Task: estimate the MACE-MPA-0 (machine-learned potential) result for CrTiZr4N6 (space group #12) (remark: without LO-TO splitting).
Answer: highest Γ-point phonon frequency 864 cm-1